Computed values

When the reaction O-H* + Hf(OiPr)4 → O-Hf(OiPr)3* + iPrOH (Hf(OiPr)4 = tetraisopropoxohafnium) at a full inhibitor layer of (dimethylamino)trimethylsilane (bound by SiMe3(NMe2) + H* → SiC3H9* + C2H7N; 2.8 per nm²) on a-SiO2 with a surface OH coverage of 4.1 per nm² (at a gas pressure of 10 Pa, in a 1.45 nm² simulation cell) is calculated with transition-state theory on optB88-vdW//r²SCAN+rVV10 (remark: not checked against measurements; one patch of a glass that a learned potential made; the slab has a lower form; with estimated vibrations), the activation energy for reaction out of the adsorbed state from the Arrhenius equation at 250 °C is 1.25 eV, the log10[k(250 °C)/s⁻¹] for the adsorbed precursor state reacting is -2.5, the log10(k_rev/s⁻¹) at 250 °C is 10.4 and the log10 γ (γ = reaction probability per collision) at 250 °C is -12.1.

When the reaction MoF6 → MoF5* + F* at a full inhibitor layer of acetic acid (bound by AcOH + NH2* → C2H3O2* + NH3; 4.3 per nm²), less one molecule per cell, on a-Si3N4 surface bearing 4.3 NH2 groups and 4.3 NH groups per nm² (at a gas pressure of 10 Pa, in a 1.16 nm² simulation cell) is calculated with transition-state theory on optB88-vdW//r²SCAN+rVV10 (remark: not checked against measurements; its edge-sharing tetrahedra may be unusually reactive; one patch of a glass that a learned potential made; the slab has a lower form; with estimated vibrations), the activation energy for reaction out of the adsorbed state from the Arrhenius equation at 400 °C is 0.62 eV, the log10[k(400 °C)/s⁻¹] for the adsorbed precursor state reacting is 8.1, the log10(k_rev/s⁻¹) at 400 °C is 5.4 and the log10(forward TOF / s⁻¹) at 400 °C, without the back reaction is 0.7.